Simulation summary

When rhombohedral ZnScInO4 [R3m] (+1.5% uniaxial strain along [1-100]) is calculated with MACE-MPA-0+D3(BJ) (machine-learned potential), the volume is 12.9 Å³ per atom.
We ran LDA on Ge3Sn [P-6m2] and found that its volume is 24.5 Å³ per atom.
We ran PET-OMat-S (machine-learned potential) on Mo4AlSe8 [R3m] (remark: doubtful) and found that its energy of formation is -0.65 eV per atom.
We ran MACE-MPA-0 (machine-learned potential) on hexagonal Pb2PtLi6 [P-62m] and found that its energy of formation is -0.32 eV per atom.